Computed values

Crystal  Space group  System  Functional  Result
HgMnS$_{2}$  P$\bar{4}$m2  -  r²SCAN  net spin moment 0.00 μB per atom
monoclinic ZnMoO$_{4}$  -  -  r2SCAN with independent particles and HSE06's gap, at long wavelengths  independent-particle birefringence Δn in the long-wavelength limit 0.197; independent-particle refractive index in the long-wavelength limit 2.38
Ba$_{3}$Zn$_{2}$As$_{4}$  C2/m  -  r²SCAN  formation enthalpy -1.05 eV/atom
WB  Pnma  compare: structure  RPBE against the same structure  RPBE energy above the lower-energy polymorph in the attempt's report 28 meV/atom
LiFeAlSi  F$\bar{4}$3m  without spin polarization  r²SCAN  formation enthalpy -0.10 eV/atom
K2NaBF6  Fm-3m  -  HSE06  calculated direct gap E$_{g}$^dir 9.20 eV; density ρ 3.10 g/cc
Pb$_{2}$GaTaO$_{6}$  R3  -  r²SCAN  electron density-of-states effective mass 0.78 mₑ; electron effective mass in the lightest direction 0.35 mₑ; m*$_{e}$ along the heaviest axis 0.35 mₑ; vertical energy gap from the conduction band edge to the next band up 0.88 eV; hole density-of-states effective mass 1.63 mₑ; hole effective mass in the lightest direction 0.65 mₑ
RbAgTa$_{2}$O$_{6}$  R3m  -  r²SCAN  formation enthalpy -2.52 eV/atom